Compound, Symmetry, Functional, Volume [A^3/atom]
trigonal Ba₃Cu₂Cd₂As₄, P3̄m1, WC, 25.3
Zr2Au2GaAl, P-6m2, MACE-MPA-0 (machine-learned potential), 18.5